{"compound": "NaErS2", "space_group": "I4_1/amd", "method": "HSE06", "remark": "4f levels left out", "calculated minimum direct band gap [eV]": 3.00}
{"compound": "Sc2In4O9", "space_group": "P-3c1", "method": "HSE06", "calculated minimum direct band gap [eV]": 4.19, "bandgap calculated with spin–orbit coupling (SOC) [eV]": 4.06, "mass density [g/cm3]": 6.21, "formation energy with respect to competing phases [meV/atom]": 43}
{"compound": "Cd4TeSe3", "space_group": "Pmm2", "method": "HSE06+D3", "calculated minimum direct band gap [eV]": 1.35, "bandgap calculated with spin–orbit coupling (SOC) [eV]": 1.21, "mass density [g/cm3]": 5.82, "formation energy with respect to competing phases [meV/atom]": 9}
{"compound": "ZnPt(CN)4", "space_group": "P42/mcm", "method": "HSE06", "calculated minimum direct band gap [eV]": 5.58}
{"compound": "InSiO3", "space_group": "P-31m", "method": "HSE06", "calculated minimum direct band gap [eV]": 4.37, "mass density [g/cm3]": 4.77, "formation energy with respect to competing phases [meV/atom]": 65}
{"compound": "Ca2Ga2Se2S3", "space_group": "P-3m1", "method": "HSE06", "calculated minimum direct band gap [eV]": 1.90, "bandgap calculated with spin–orbit coupling (SOC) [eV]": 1.85}
{"compound": "ordered AgInTe1.5S0.5", "space_group": "C2", "method": "HSE06", "calculated minimum direct band gap [eV]": 1.06}
{"compound": "AgZn3GaS5", "space_group": "P1", "method": "HSE06", "calculated minimum direct band gap [eV]": 2.86}
{"compound": "AgCuAl2Te4", "space_group": "I-4", "method": "HSE06", "calculated minimum direct band gap [eV]": 2.08, "bandgap calculated with spin–orbit coupling (SOC) [eV]": 1.86}
{"compound": "Sb2TeSe2", "space_group": "R3m", "method": "HSE06", "calculated minimum direct band gap [eV]": 0.50}
{"compound": "MnSnI4", "space_group": "P2/c", "method": "r2SCAN+U+rVV10", "calculated minimum direct band gap [eV]": 2.58}
{"compound": "SiBr3F", "space_group": "Pnma", "method": "HSE06", "calculated minimum direct band gap [eV]": 5.80, "bandgap calculated with spin–orbit coupling (SOC) [eV]": 5.73}
{"compound": "Ba3In2(PO4)4", "space_group": "P21/c", "method": "HSE06", "calculated minimum direct band gap [eV]": 5.86, "bandgap calculated with spin–orbit coupling (SOC) [eV]": 5.86, "mass density [g/cm3]": 4.68, "formation energy with respect to competing phases [meV/atom]": -19}
{"compound": "Sr3Er2O5Cl2", "space_group": "I4/mmm", "method": "HSE06", "remark": "4f levels left out", "calculated minimum direct band gap [eV]": 4.87}
{"compound": "La2Si2O7", "space_group": "C2/m", "method": "HSE06", "calculated minimum direct band gap [eV]": 6.34}
{"compound": "Te2SO7", "space_group": "Pmn2_1", "method": "HSE06", "calculated minimum direct band gap [eV]": 5.03}
{"compound": "As4Se3", "space_group": "Pnma", "method": "HSE06+D3", "calculated minimum direct band gap [eV]": 1.76, "bandgap calculated with spin–orbit coupling (SOC) [eV]": 1.73, "mass density [g/cm3]": 4.96, "formation energy with respect to competing phases [meV/atom]": 55}
{"compound": "BiScO3", "space_group": "R3c", "method": "HSE06", "calculated minimum direct band gap [eV]": 4.36, "bandgap calculated with spin–orbit coupling (SOC) [eV]": 3.83}
{"compound": "defect chalcopyrite HgIn2Te4", "method": "HSE06", "calculated minimum direct band gap [eV]": 1.30, "expt.": "band gap 0.86 eV (defect chalcopyrite, 298 K, structure assignment uncertain)"}
{"compound": "YAg3Te3", "space_group": "R-3", "method": "r2SCAN", "calculated minimum direct band gap [eV]": 1.41}
{"compound": "ThSiO4", "space_group": "I41/amd", "method": "HSE06", "calculated minimum direct band gap [eV]": 7.00, "bandgap calculated with spin–orbit coupling (SOC) [eV]": 6.92}
{"compound": "Si2Se", "space_group": "Cmcm", "method": "HSE06", "calculated minimum direct band gap [eV]": 0.56}
{"compound": "Mn(IO3)2", "space_group": "P2_1", "method": "HSE06", "calculated minimum direct band gap [eV]": 3.85, "mass density [g/cm3]": 4.63, "formation energy with respect to competing phases [meV/atom]": -20, "expt.": "Mn(IO3)2 (hexagonal): density 4.9 g/cm³ (298 K)"}
{"compound": "ordered BeSn0.5Si0.5P2", "space_group": "I-4", "method": "HSE06", "calculated minimum direct band gap [eV]": 1.90, "bandgap calculated with spin–orbit coupling (SOC) [eV]": 1.59}